{"compound": "t-HfO2 (110) slab in vacuum (P42/nmc, 6 cation layers)", "system": "Miller indices referred to a 3.6 × 3.6 × 5.2 Å cell, 2×1 surface cell, clean surfaces, symmetry-constrained", "method": "r²SCAN+rVV10", "remark": "not checked against measurements; keeps its phase only while its symmetry is held", "cation sublattice layer spacing L1–L2 (L1 at the surface, both faces averaged) [angstrom]": 2.582, "cation sublattice layer spacing L2–L3 (L1 at the surface, both faces averaged) [angstrom]": 2.551, "cation sublattice layer spacing L3–L4 (L1 at the surface, both faces averaged) [angstrom]": 2.538}
{"compound": "unsupported 12-cation-layer (011) slab cleaved from ferroelectric o-ZrO2 (Pca21)", "system": "polar c axis, 38 Å² surface cell with 3 H2O adsorbed per face and 1 H⁺ moved from the P+ face to the P− face", "method": "r²SCAN+rVV10", "remark": "not checked against measurements", "separation of cation layers 1 and 2 (layer 1 at the face with positive polarization charge) [angstrom]": 1.671, "separation of cation layers 2 and 3 (layer 1 at the face with positive polarization charge) [angstrom]": 1.849, "separation of cation layers 3 and 4 (layer 1 at the face with positive polarization charge) [angstrom]": 1.775, "separation of cation layers 4 and 5 (layer 1 at the face with positive polarization charge) [angstrom]": 1.800, "separation of cation layers 5 and 6 (layer 1 at the face with positive polarization charge) [angstrom]": 1.788, "separation of cation layers 6 and 7 (layer 1 at the face with positive polarization charge) [angstrom]": 1.796}
{"compound": "freestanding (001)-oriented monoclinic Hf0.5Zr0.5O2 (P21/c) thin film with a thickness of 6 cation layers", "system": "Hf/Zr/Hf/Zr plane sequence, 2 substitutional NH on O sites per side per 27 Å² cell", "method": "r²SCAN+rVV10", "remark": "not checked against measurements; sensitive to the arrangement of H", "interlayer spacing between cation layers 1 and 2 (numbered from the surface with the higher vacuum level) [angstrom]": 2.548, "interlayer spacing between cation layers 2 and 3 (numbered from the surface with the higher vacuum level) [angstrom]": 2.635, "interlayer spacing between cation layers 3 and 4 (numbered from the surface with the higher vacuum level) [angstrom]": 2.631, "interlayer spacing between cation layers 4 and 5 (numbered from the surface with the higher vacuum level) [angstrom]": 2.628, "interlayer spacing between cation layers 5 and 6 (numbered from the surface with the higher vacuum level) [angstrom]": 2.538}